Simulation summary

Formula & Theory & Result \\
\hline
rhombohedral AgScO$_{2}$ (01-12)/cubic Si (110) interface & r²SCAN+rVV10 & work of separation per unit area 2.05 J m-2; smallest cross-interface atomic separation 1.67 angstrom; interface dipole potential -1.65 eV \\
monoclinic Ni$_{3}$Sn$_{4}$ (100)/orthorhombic BaCu$_{2}$S$_{2}$ (100) interface & r²SCAN+rVV10 & smallest cross-interface atomic separation 2.17 angstrom; interface dipole potential -0.498 eV \\
tetragonal ZnP$_{2}$ (001)/cubic ZnSe (100) stack & r²SCAN+rVV10 with HSE06 band edges & valence band offset ΔE$_{v}$ (positive if lower in ZnSe) 0.124 eV; conduction band offset ΔE$_{c}$ (positive if lower in ZnSe) -0.0929 eV \\
Ag (111) on a rock salt-structured ZrC (110) substrate & r²SCAN+rVV10 & interfacial distance 2.31 angstrom \\